| formula | space group | system | theory | remark | result |
|---|---|---|---|---|---|
| Cu2HgSiSe3S | Cm, monoclinic | temperature: 300, mass of: Hg, mass: 112.4 | Boltzmann equation in r²SCAN, with Hg's mass set to 112.4 | - | Tr(κph)/3 at T = 300 K from the phonon Boltzmann equation at the r2SCAN level, with one atomic species assigned a different mass 1.68 W m-1 K-1; largest principal value of the r2SCAN BTE lattice thermal conductivity tensor at 300 K with the mass of one element artificially altered 1.85 W m-1 K-1; lattice thermal conductivity along the least conductive direction at 300 K (BTE, r2SCAN, one element's atomic mass modified) 1.37 W m-1 K-1; ratio of maximum to minimum directional lattice thermal conductivity at 300 K from the Boltzmann transport equation with r2SCAN and an altered atomic mass for one element 1.35; mean phonon thermal conductivity of the isotopically pure crystal at 300 K from the Boltzmann transport equation in r2SCAN, with the mass of one element altered 1.69 W m-1 K-1; average phonon linewidth-to-frequency ratio at 300 K from the r2SCAN Boltzmann transport equation with the mass of one element modified 4.31 % |
| MgMn6Sn6 | P6/mmm, hexagonal | - | r²SCAN+DMFT at 600 K with a fixed double counting | - | relative change in resistivity for a tenfold reduction in the assumed scattering rate 1 %; DMFT power factor in the paramagnetic state at 600 K 0.1 μW/(cm K²); paramagnetic DMFT electronic thermal conductivity at 600 K 7.1 W m-1 K-1 |
| V2Si4O11 | P-1, triclinic | temperature: 300 | Boltzmann equation in PET-OMat, on a structure that the potential relaxed and DFT didn't | - | average phonon linewidth as a percentage of frequency at 300 K from a BTE calculation with a machine learning potential (MLP) 3.70 %; wave-like tunneling fraction of κL at 300 K from the Boltzmann transport equation with a machine learning potential 31.00 %; MLIP-BTE ratio of four-phonon to total scattering for heat-conducting modes at T = 300 K 15.0 %; κ-weighted median phonon MFP (MLIP, BTE, 300 K) 7.8 nm |
| half-Heusler TiNiSb (331) | - | spin-restricted | PBEsol | - | surface energy σ 1.33 J m-2 |
| SrGa2Sb2O7 | R32, rhombohedral | - | G0W0 with the Bethe-Salpeter equation (from r²SCAN) | estimated for the indirect exciton, with the direct one at 4.75 eV | calculated G0W0+BSE optical gap 4.62 eV |
| Ca3Fe2Zr2SiO12 (110) | I41/acd, tetragonal | - | r2SCAN | - | surface energy σ 1.67 J m-2 |
| Heusler ScNi2Al (331) | - | spin-restricted | PBEsol | - | surface energy σ 1.87 J m-2 |
| HfZr3C4 | R-3m, rhombohedral | - | r²SCAN, with independent particles | - | imaginary part of the film's refractive index at 365 nm 1.79; film refractive index at 365 nm 2.71 |
| spinel Ni2GeO4 | - | temperature: 300, grain: 20, mass of: Ge, mass: 28.1 | Boltzmann equation in r²SCAN+U, with Ge's mass set to 28.1 | - | average phonon linewidth-to-frequency ratio at 300 K from the r2SCAN+U Boltzmann transport equation with the mass of one element modified 0.90 %; coherence fraction κC/κL at 300 K (r2SCAN+U, BTE, one element's mass changed) 1.00 %; four-phonon scattering fraction for heat-carrying phonons at 300 K (BTE, r2SCAN+U, one element's mass changed) 3.0 %; κ-weighted median phonon MFP at 300 K with mass substitution on one element (Boltzmann transport, r2SCAN with Hubbard U) 189.7 nm |
| Ag2BeSnTe4 | I-4 | - | r2SCAN | - | crystallographic density Dx 5.85 g/cm³; energy above the convex hull of competing phases -4 meV atom⁻¹; atomization energy per atom 2.98 eV/atom |
| CaSn2O4 | Imma, orthorhombic | - | G0W0 with the Bethe-Salpeter equation (from r²SCAN) | estimated for the indirect exciton, with the direct one at 2.75 eV | calculated G0W0+BSE optical gap 2.57 eV |
| LaTe3 | Cmcm | - | r2SCAN | - | spectral bandwidth of optical hyperbolicity 1.93 eV; CIELAB chroma 26; L* value 73; CIELAB a* 14; CIELAB b* 22; lowest of the three principal plasma energies 0.65 eV |
| CdGaPS | Pca21 | - | r2SCAN | - | clamped-ion permittivity ε∞ computed with the r2SCAN functional 7.13 |
| K2PbBe2F8 | R-3m, rhombohedral | - | r²SCAN+rVV10 | - | modulus of rigidity 25 GPa; E-modulus 65 GPa |
| Ni2CuSi4 | R-3m | - | r2SCAN | - | V/N 13.2 Å^3/atom |
| CaSnI4 (100) | C2/m, monoclinic | - | r2SCAN | - | surface energy σ 0.02 J m-2 |